Simulation summary

## Al2Te5 (C2/m, #12)
r²SCAN+rVV10 results
Al a-axis RMS displacement at 298 K: 0.132 angstrom
rms vibrational amplitude of Al in the b direction at 298 K: 0.118 angstrom
u_rms,∥c(Al, 298 K): 0.144 angstrom
Te a-axis RMS displacement at 298 K: 0.137 angstrom
rms vibrational amplitude of Te in the b direction at 298 K: 0.120 angstrom
u_rms,∥c(Te, 298 K): 0.138 angstrom

## Bi6O12Se (R-3, #148)
r2SCAN results
u_rms,∥c(Bi, 298 K): 0.088 angstrom
square root of the mean-square displacement (MSD) of Bi along an axis normal to c at 298 K: 0.095 angstrom
u_rms,∥c(Se, 298 K): 0.067 angstrom
square root of the mean-square displacement (MSD) of Se along an axis normal to c at 298 K: 0.102 angstrom
u_rms,∥c(O, 298 K): 0.100 angstrom
square root of the mean-square displacement (MSD) of O along an axis normal to c at 298 K: 0.126 angstrom

## As3Sc4Te (Cmmm, #65)
r2SCAN results
Te a-axis RMS displacement at 298 K: 0.075 angstrom
rms vibrational amplitude of Te in the b direction at 298 K: 0.075 angstrom
u_rms,∥c(Te, 298 K): 0.078 angstrom

## gamma-F6Na2U
r²SCAN+U results
F a-axis RMS displacement at 298 K: 0.133 angstrom
rms vibrational amplitude of F in the b direction at 298 K: 0.120 angstrom
u_rms,∥c(F, 298 K): 0.132 angstrom

## Ba5S6Sr (C2/m, #12)
r²SCAN+rVV10 results
Ba a-axis RMS displacement at 298 K: 0.099 angstrom
rms vibrational amplitude of Ba in the b direction at 298 K: 0.099 angstrom
u_rms,∥c(Ba, 298 K): 0.099 angstrom
Sr a-axis RMS displacement at 298 K: 0.101 angstrom
rms vibrational amplitude of Sr in the b direction at 298 K: 0.101 angstrom
u_rms,∥c(Sr, 298 K): 0.101 angstrom

## La2O4Pd (P4/ncc, #130)
r2SCAN results
u_rms,∥c(La, 298 K): 0.073 angstrom
square root of the mean-square displacement (MSD) of La along an axis normal to c at 298 K: 0.082 angstrom
u_rms,∥c(Pd, 298 K): 0.080 angstrom
square root of the mean-square displacement (MSD) of Pd along an axis normal to c at 298 K: 0.078 angstrom
u_rms,∥c(O, 298 K): 0.096 angstrom
square root of the mean-square displacement (MSD) of O along an axis normal to c at 298 K: 0.090 angstrom

## Ag2GaS3 (Cc, #9)
r2SCAN results
S a-axis RMS displacement at 298 K: 0.132 angstrom
rms vibrational amplitude of S in the b direction at 298 K: 0.125 angstrom
u_rms,∥c(S, 298 K): 0.129 angstrom

## Al8C7Zr (R-3m, #166)
r2SCAN results
u_rms,∥c(Zr, 298 K): 0.070 angstrom
square root of the mean-square displacement (MSD) of Zr along an axis normal to c at 298 K: 0.059 angstrom
u_rms,∥c(Al, 298 K): 0.061 angstrom
square root of the mean-square displacement (MSD) of Al along an axis normal to c at 298 K: 0.066 angstrom
u_rms,∥c(C, 298 K): 0.062 angstrom
square root of the mean-square displacement (MSD) of C along an axis normal to c at 298 K: 0.063 angstrom

## Fe2O12P3Sn (R-3c, #167)
r²SCAN+U results
remark: Force constants that were fitted to randomly displaced supercells do give a clearly imaginary mode, which these waves may have missed
u_rms,∥c(Fe, 298 K): 0.069 angstrom
square root of the mean-square displacement (MSD) of Fe along an axis normal to c at 298 K: 0.078 angstrom
u_rms,∥c(Sn, 298 K): 0.075 angstrom
square root of the mean-square displacement (MSD) of Sn along an axis normal to c at 298 K: 0.091 angstrom
u_rms,∥c(P, 298 K): 0.083 angstrom
square root of the mean-square displacement (MSD) of P along an axis normal to c at 298 K: 0.064 angstrom

## B6Ba7O18Ti (R-3, #148)
r2SCAN results
u_rms,∥c(Ba, 298 K): 0.103 angstrom
square root of the mean-square displacement (MSD) of Ba along an axis normal to c at 298 K: 0.100 angstrom
u_rms,∥c(Ti, 298 K): 0.070 angstrom
square root of the mean-square displacement (MSD) of Ti along an axis normal to c at 298 K: 0.079 angstrom
u_rms,∥c(B, 298 K): 0.086 angstrom
square root of the mean-square displacement (MSD) of B along an axis normal to c at 298 K: 0.090 angstrom

## SrMoO3 (P21/m)
r²SCAN+U results
O a-axis RMS displacement at 298 K: 0.090 angstrom
rms vibrational amplitude of O in the b direction at 298 K: 0.088 angstrom
u_rms,∥c(O, 298 K): 0.086 angstrom

## tetragonal BiClO (P4/nmm, #129)
r²SCAN+rVV10 results
u_rms,∥c(Bi, 298 K): 0.092 angstrom
square root of the mean-square displacement (MSD) of Bi along an axis normal to c at 298 K: 0.084 angstrom
u_rms,∥c(O, 298 K): 0.095 angstrom
square root of the mean-square displacement (MSD) of O along an axis normal to c at 298 K: 0.079 angstrom
u_rms,∥c(Cl, 298 K): 0.104 angstrom
square root of the mean-square displacement (MSD) of Cl along an axis normal to c at 298 K: 0.109 angstrom